{"formula": "AlB", "sg": "R-3m, #166", "xc": "r2SCAN", "crystallographic density Dx [g/cc]": 2.982, "average distance from each atom to its closest neighbor [Å]": 2.047, "lattice constant a [Å]": 2.990, "c [Å]": 16.31, "mean distance between the aluminum site and the 6 closest atoms [Å]": 2.387}
{"formula": "BaCaMg6La4", "sg": "I4/mmm", "xc": "r2SCAN", "crystallographic density Dx [g/cc]": 3.670, "average distance from each atom to its closest neighbor [Å]": 3.443, "lattice constant a [Å]": 5.707, "c [Å]": 24.42, "average distance from Ba to its 14 nearest neighbors [Å]": 3.827, "average distance from Ca to its 14 nearest neighbors [Å]": 3.803}
{"formula": "Zn3CdMgSe5", "sg": "R3m, #160", "xc": "r2SCAN", "crystallographic density Dx [g/cc]": 4.916, "average distance from each atom to its closest neighbor [Å]": 2.491, "lattice constant a [Å]": 4.099, "c [Å]": 50.68, "mean distance between the selenium site and the 4 closest atoms [Å]": 2.520}
{"formula": "Y2LaNi", "sg": "P4mm", "xc": "r2SCAN", "crystallographic density Dx [g/cc]": 5.603, "average distance from each atom to its closest neighbor [Å]": 3.085, "lattice constant a [Å]": 3.499, "c [Å]": 9.088, "average distance from the Y site to the atoms in its nearest-neighbour shell [Å]": 3.528}